1. β-Si3N4(0001) with NH2 at 6.0 × 10¹⁴ cm⁻² and NH at 6.0 × 10¹⁴ cm⁻², reaction N-Zr(NMe2)3* + NH3 + NH3 → N-Zr(NH2)(NMe2)2* + HNMe2 + NH3 (co-reactant's ligand exchange; following N-H* + Zr(NMe2)4 → N-Zr(NMe2)3* + HNMe2; the grafted Zr is bonded to one NH and one NH2 of the surface), slab area 1.50 nm² per cell: transition-state theory on HSE06-D3(BJ)//r2SCAN+rVV10 with a ωB97M-V cluster correction (remark: r2SCAN+rVV10 missed its lab check on barriers) common logarithm of the rate coefficient in s⁻¹ for reaction from the adsorbed state at T = 100 °C -2.0, common logarithm of the rate coefficient in s⁻¹ for reaction from the adsorbed state at T = 200 °C 0.8, common logarithm of the rate coefficient in s⁻¹ for reaction from the adsorbed state at T = 300 °C 2.6, common logarithm of the rate coefficient in s⁻¹ for reaction from the adsorbed state at T = 400 °C 3.9